Computed values

PBEsol predicts that rhombohedral MgCd2Zn3O6 (space group R3) has a bulk modulus of 119 GPa.

r2SCAN predicts that hexagonal MgS (10-10) (space group P63mc) (6.9 Å thin film) has a calculated smallest direct gap of 3.776 eV.

PBE gives rhombohedral Ge4SnSiN8 (space group R3m) a static dielectric constant of 17.7.

PBEsol gives trigonal ordered Hg0.25Zn0.75S (space group P3m1) a calculated smallest direct gap of 0.829 eV.